Computed values

Within rev-vdW-DF2, breakdown of Ti(HI)(NH)I2 already adsorbed on N/Ti-terminated TiN(100) into Ti(NH)I2* and HI* is found to have a Ti–I distance in the transition state, breaking bond of 3.89 angstrom, an imaginary frequency of the transition state (magnitude, rigid slab) of 16 cm-1, a Bader charge on the adsorbate in the transition state (net) of -0.47 e and a ZPE correction to the forward barrier of 0.00 eV.
the reaction TiI4* + Si* → TiI3* + SiI* on Si/Ti-terminated C54-TiSi2(131) (axes a < b < c) was studied in rev-vdW-DF2 (remark: close to its periodic image, so may depend on the cell's size), where its Ti–I distance in the transition state, breaking bond equals 3.98 angstrom, its transition-state I–Si distance for the bond being formed equals 2.64 angstrom, its imaginary frequency of the transition state (magnitude, rigid slab) equals 18 cm-1, its Bader charge on the adsorbate in the transition state (net) equals -0.49 e and its ZPE correction to the forward barrier equals 0.00 eV.